DFT results

Y2MgSe4 (Fd-3m), at 600 K; r2SCAN+rVV10; upper cut-off frequency enclosing 50% of the integrated spectral thermal conductivity κ(ω) for 100 nm grains 46 cm-1; upper cut-off frequency enclosing 90% of the integrated spectral thermal conductivity κ(ω) for 100 nm grains 136 cm-1
sarcopside-type nickel phosphate, 600 K; r2SCAN+U; upper cut-off frequency enclosing 50% of the integrated spectral thermal conductivity κ(ω) for 100 nm grains 86 cm-1; upper cut-off frequency enclosing 90% of the integrated spectral thermal conductivity κ(ω) for 100 nm grains 189 cm-1
aluminum chloride (C2/m, no. 12), 600 K; r2SCAN+rVV10; upper cut-off frequency enclosing 50% of the integrated spectral thermal conductivity κ(ω) for 100 nm grains 72 cm-1; upper cut-off frequency enclosing 90% of the integrated spectral thermal conductivity κ(ω) for 100 nm grains 195 cm-1
Na2PtO2 (Immm, no. 71), 600 K; DFT-r2SCAN; upper cut-off frequency enclosing 50% of the integrated spectral thermal conductivity κ(ω) for 100 nm grains 106 cm-1; upper cut-off frequency enclosing 90% of the integrated spectral thermal conductivity κ(ω) for 100 nm grains 221 cm-1
Cu3In2(PO4)4 (P21/c), at 600 K; DFT-r2SCAN; upper cut-off frequency enclosing 50% of the integrated spectral thermal conductivity κ(ω) for 100 nm grains 54 cm-1; upper cut-off frequency enclosing 90% of the integrated spectral thermal conductivity κ(ω) for 100 nm grains 133 cm-1
Sr4AlRuO8 (Cmmm, no. 65), 300 K; DFT-r2SCAN; upper cut-off frequency enclosing 50% of the integrated spectral thermal conductivity κ(ω) for 100 nm grains 94 cm-1; upper cut-off frequency enclosing 90% of the integrated spectral thermal conductivity κ(ω) for 100 nm grains 364 cm-1
CuAlCr4S8 (F-43m, no. 216), 600 K; DFT-r2SCAN; upper cut-off frequency enclosing 50% of the integrated spectral thermal conductivity κ(ω) for 100 nm grains 70 cm-1; upper cut-off frequency enclosing 90% of the integrated spectral thermal conductivity κ(ω) for 100 nm grains 190 cm-1
Al2GeO5 (Cmcm, no. 63), 300 K; DFT-r2SCAN; upper cut-off frequency enclosing 50% of the integrated spectral thermal conductivity κ(ω) for 100 nm grains 132 cm-1; upper cut-off frequency enclosing 90% of the integrated spectral thermal conductivity κ(ω) for 100 nm grains 441 cm-1
Ba3MnSb2O9 (P-3m1, no. 164), 300 K; r2SCAN+U; upper cut-off frequency enclosing 50% of the integrated spectral thermal conductivity κ(ω) for 100 nm grains 80 cm-1; upper cut-off frequency enclosing 90% of the integrated spectral thermal conductivity κ(ω) for 100 nm grains 301 cm-1
Mn3Nb6O11 (P-3m1), at 600 K; r2SCAN+U; upper cut-off frequency enclosing 50% of the integrated spectral thermal conductivity κ(ω) for 100 nm grains 76 cm-1; upper cut-off frequency enclosing 90% of the integrated spectral thermal conductivity κ(ω) for 100 nm grains 239 cm-1
Y2VO4(PO4) (I-4m2, no. 119), 300 K; DFT-r2SCAN; upper cut-off frequency enclosing 50% of the integrated spectral thermal conductivity κ(ω) for 100 nm grains 93 cm-1; upper cut-off frequency enclosing 90% of the integrated spectral thermal conductivity κ(ω) for 100 nm grains 204 cm-1
strontium bromide (P4/n, no. 85), 300 K; r2SCAN+rVV10; upper cut-off frequency enclosing 50% of the integrated spectral thermal conductivity κ(ω) for 100 nm grains 28 cm-1; upper cut-off frequency enclosing 90% of the integrated spectral thermal conductivity κ(ω) for 100 nm grains 120 cm-1